[RPBE] Ga at the Cu/β-Si3N4 coincidence phase boundary, (111) plane of Cu against (0001) plane of β-Si3N4, interfacial solute density of one atom per 0.50 nm², 9:1 surface cells in coincidence at 0°, Si3N4 side strained by -0.3% and -0.3% (remark: the same calculation in r2SCAN missed its lab check; an idealized interface, with no sites tried inside the Si3N4; the fracture surfaces are metastable; the conductor would break within itself first): Rice-Wang ΔW_sep per solute, solute retained on the cleaved Cu surface (< 0 embrittling) = -0.23 eV
[RPBE] Ta-segregated W(001)/TiN(001) coincidence interface, interfacial solute density of one atom per 0.80 nm², 8:9 surface cells in coincidence at 45°, TiN side strained by -0.2% and -0.2% (remark: the same calculation in r2SCAN missed its lab check; an idealized interface, with no sites tried inside the TiN): Rice-Wang ΔW_sep per solute, solute retained on the cleaved TiN surface (< 0 embrittling) = 4.61 eV
[r²SCAN] W segregated to the coincidence interface between Ir(111) and N-terminated wurtzite AlN(000-1), interfacial solute density of one atom per 0.77 nm², 4:3 surface cells in coincidence at 30°, AlN side strained by 1% and 1% (remark: this method missed its lab check; an idealized interface, with no sites tried inside the AlN; the fracture surfaces are metastable): Rice-Wang ΔW_sep per solute, solute retained on the cleaved Ir surface (< 0 embrittling) = -0.11 eV, ΔW_sep per unit area, solute staying with the Ir slab on separation = -0.02 J m⁻²
[PBEsol] Ge at the coincidence interface of Cu(111) with Ti-terminated TiN(111), one solute atom per 0.66 nm², matched at 4:3 surface cells, rotated by 30°, TiN strained by -2.4% and -2.4% (remark: the same calculation in r2SCAN missed its lab check; an idealized interface, with no sites tried inside the TiN; the conductor would break within itself first): Rice-Wang ΔW_sep per solute, solute retained on the cleaved TiN surface (< 0 embrittling) = -0.18 eV
[RPBE] Cu_Si at the coincidence-site-lattice interface between Si-terminated CoSi2(111) and bcc Ta(110), 1 solute per 1.22 nm², 5:8 surface unit cell match, twist angle 24.7°, Ta strain 0.5% and -1.5% (remark: the same calculation in r2SCAN missed its lab check; an idealized interface, with no sites tried inside the Ta; the conductor would break within itself first): Rice-Wang ΔW_sep per solute, solute retained on the cleaved CoSi2 surface (< 0 embrittling) = 0.34 eV
[r²SCAN] Ta substituting for Si at the coincidence interface of Si-terminated CoSi2(111) with N-terminated WC-type TaN(0001), one solute atom per 0.86 nm², matched at 7:12 surface cells, rotated by 10.9°, TaN strained by -2.2% and -2.2% (remark: this method missed its lab check; an idealized interface, with no sites tried inside the TaN; a lower structure may exist; the clean interface may be only metastable; the conductor would break within itself first; the fracture surfaces are metastable): Rice-Wang ΔW_sep per solute, solute retained on the cleaved CoSi2 surface (< 0 embrittling) = 1.32 eV, shift in the work of separation per unit interface area due to segregation, for cleavage leaving the solute on CoSi2 = 0.25 J m⁻²
[RPBE+D4] W at the coincidence interface of Ir(111) with two sheets of graphene, one solute atom per 0.83 nm², matched at 13:16 surface cells, rotated by 13.9°, graphene strained by -0.5% and -0.5% (remark: the same calculation in r2SCAN missed its lab check; an idealized interface, with no sites tried inside the graphene): Rice-Wang ΔW_sep per solute, solute retained on the cleaved Ir surface (< 0 embrittling) = 0.03 eV
[RPBE] Zn at the Mo(110)/TaN(0001) coincidence interface with Ta-terminated WC-type TaN, interfacial solute density of one atom per 1.05 nm², 15:14 surface cells in coincidence at 0.4°, TaN side strained by 1.4% and -0.7% (remark: the same calculation in r2SCAN missed its lab check; an idealized interface, with no sites tried inside the TaN): Rice-Wang ΔW_sep per solute, solute retained on the cleaved Mo surface (< 0 embrittling) = -0.79 eV
[r²SCAN] Nb at the coincidence-site-lattice interface Ru(0001)/β-Si3N4(0001), interfacial solute density of one atom per 1.58 nm², 25:3 surface cells in coincidence at 30°, Si3N4 side strained by 2.6% and 2.6% (remark: this method missed its lab check; an idealized interface, with no sites tried inside the Si3N4; the fracture surfaces are metastable): Rice-Wang ΔW_sep per solute, solute retained on the cleaved Ru surface (< 0 embrittling) = 0.63 eV, ΔW_sep per unit area, solute staying with the Ru slab on separation = 0.06 J m⁻²
[r²SCAN] Zr at the Σ19 (116)[1-10] STGB in bcc Mo, one segregated atom for every 0.61 nm² of boundary (remark: only its sign was checked against measurements): Rice-Wang ΔW_sep per solute, most favorable free-surface site on either side of the fracture (< 0 embrittling) = 0.15 eV, change in the Griffith work of interfacial separation due to the solute (most stable site on either fracture surface) = 0.04 J m⁻²
[PBEsol] Sb-segregated Mo(001)/TiN(001) coincidence interface, interfacial solute density of one atom per 0.79 nm², 8:9 surface cells in coincidence at 45°, TiN side strained by -0.7% and -0.7% (remark: the same calculation in r2SCAN missed its lab check; an idealized interface, with no sites tried inside the TiN): Rice-Wang ΔW_sep per solute, solute retained on the cleaved Mo surface (< 0 embrittling) = -2.12 eV
[PBEsol] palladium segregated at the Cu(111)∥Ti(0001) coincidence interface, 1 solute per 0.66 nm², 4:3 surface unit cell match, twist angle 30°, Ti strain -0.6% and -0.6% (remark: the same calculation in r2SCAN missed its lab check; an idealized interface, with no sites tried inside the Ti; the conductor would break within itself first): Rice-Wang ΔW_sep per solute, solute retained on the cleaved Cu surface (< 0 embrittling) = 0.25 eV
[RPBE] tungsten substituted for silicon at the Σ11 (113)[1-10] symmetrical tilt grain boundary in fluorite-structured NiSi2, one segregated atom for every 0.72 nm² of boundary (remark: not checked against measurements; the cut leaves faces that lie above the crystal's plain ones): Δ(2γ_int) per solute atom in the Rice-Wang model, solute in the as-cleaved position (negative = embrittling) = 2.13 eV
[r²SCAN] Mg-doped (11-23)[1-100] symmetric tilt GB in hcp Ru, one segregated atom for every 0.83 nm² of boundary (remark: only its sign was checked against measurements; the host has moments that may be an artifact): Rice-Wang ΔW_sep per solute, most favorable free-surface site on either side of the fracture (< 0 embrittling) = -1.14 eV, change in the Griffith work of interfacial separation due to the solute (most stable site on either fracture surface) = -0.22 J m⁻²
[RPBE] substitutional Mo on the Si site at the coherent C54 TiSi2(001)/O-terminated α-quartz SiO2(0001) interface, 0.59 nm² per solute atom, 1:1 coincidence of surface unit cells, 0.1° in-plane rotation, strain in SiO2 of -2.9% and -3.4%, a-axis shortest and c-axis longest (remark: the same calculation in r2SCAN missed its lab check; an idealized interface, with no sites tried inside the SiO2; the conductor would break within itself first; the fracture surfaces are metastable; the bare oxygen-rich face may have a lower form): Rice-Wang ΔW_sep per solute, solute retained on the cleaved TiSi2 surface (< 0 embrittling) = -0.03 eV
[r²SCAN] P substituting for Mo at the coincidence interface of tetragonal MoSi2(110) with Si-terminated 3C-SiC(111), interfacial solute density of one atom per 0.71 nm², 4:9 surface cells in coincidence at 0.1°, SiC side strained by -2% and -2.3% (remark: this method missed its lab check; an idealized interface, with no sites tried inside the SiC): Rice-Wang ΔW_sep per solute, solute retained on the cleaved MoSi2 surface (< 0 embrittling) = -0.97 eV, shift in the work of separation per unit interface area due to segregation, for cleavage leaving the solute on MoSi2 = -0.22 J m⁻²
[r²SCAN] B interstitial at the coincidence-site-lattice interface between IrAl(110) and O-terminated α-SiO2(0001) (quartz), interfacial solute density of one atom per 1.27 nm², 10:6 surface cells in coincidence at 0°, SiO2 side strained by 1.4% and -0.6% (remark: this method missed its lab check; an idealized interface, with no sites tried inside the SiO2; the partner has distorted; the host has moments that may be an artifact; the conductor would break within itself first; the fracture surfaces are metastable; the bare oxygen-rich face may have a lower form): Rice-Wang ΔW_sep per solute, solute retained on the cleaved IrAl surface (< 0 embrittling) = 0.64 eV, shift in the work of separation per unit interface area due to segregation, for cleavage leaving the solute on IrAl = 0.08 J m⁻²
[RPBE] Zn substituting for Ru at the Σ3 (111)[1-10] symmetric tilt grain boundary in CsCl-type RuAl, one solute atom per 0.62 nm² (remark: not checked against measurements; a lower, rearranged form isn't counted; the fracture surfaces are metastable): Rice-Wang ΔW_sep per solute, most favorable free-surface site on either side of the fracture (< 0 embrittling) = -1.77 eV
[PBEsol] WSi2 (C11b) (211) twin boundary with Ta on Si sites, one segregated atom for every 0.85 nm² of boundary (remark: not checked against measurements): Δ(2γ_int) per solute atom in the Rice-Wang model, solute in the as-cleaved position (negative = embrittling) = 1.20 eV
[RPBE] Cu in place of Co at the Σ9 (CSL) (221)[1-10] symmetric tilt GB of fluorite CoSi2, one segregated atom for every 1.27 nm² of boundary (remark: not checked against measurements): Rice-Wang ΔW_sep per solute, most favorable free-surface site on either side of the fracture (< 0 embrittling) = -0.67 eV
[PBEsol] substitutional Cl on Si sites at the MoSi2(110)/TaN(0001) interface (tetragonal MoSi2, N-terminated WC-type TaN), interfacial solute density of one atom per 0.71 nm², 4:9 surface cells in coincidence at 0.1°, TaN side strained by 2.8% and 2.5% (remark: the same calculation in r2SCAN missed its lab check; an idealized interface, with no sites tried inside the TaN; the fracture surfaces are metastable): Rice-Wang ΔW_sep per solute, solute retained on the cleaved MoSi2 surface (< 0 embrittling) = -4.34 eV
[PBEsol] Sn substituting for Al at the coincidence interface of Al-terminated θ-CuAl2(001) with TiN(001), one solute atom per 0.72 nm², matched at 1:4 surface cells, rotated by 0°, TiN strained by 0.3% and 0.3% (remark: the same calculation in r2SCAN missed its lab check; an idealized interface, with no sites tried inside the TiN): Rice-Wang ΔW_sep per solute, solute retained on the cleaved CuAl2 surface (< 0 embrittling) = -1.11 eV
[r²SCAN+rVV10] C at the coincidence interface between Mo(110) and bilayer graphene, one solute in every 1.12 nm², 16:22 surface cells coincident, 6.2° twist, graphene lattice strained by -0.1% and -2.6% (remark: the same calculation in r2SCAN missed its lab check; an idealized interface, with no sites tried inside the graphene; may not be fully relaxed): Rice-Wang ΔW_sep per solute, solute retained on the cleaved Mo surface (< 0 embrittling) = 0.11 eV, ΔW_sep per unit area, solute staying with the Mo slab on separation = 0.02 J m⁻²
[RPBE] atom of copper in place of silicon at the coincidence boundary between (0001)-oriented titanium and the Si-terminated (111) face of CoSi2, 1 solute per 0.86 nm², 7:12 surface unit cell match, twist angle 10.9°, Ti strain -2.2% and -2.2% (remark: the same calculation in r2SCAN missed its lab check; an idealized interface, with no sites tried inside the Ti; the partner has distorted; the interface was relaxed in a higher electronic state; the conductor would break within itself first): Rice-Wang ΔW_sep per solute, solute retained on the cleaved Ti surface (< 0 embrittling) = -0.08 eV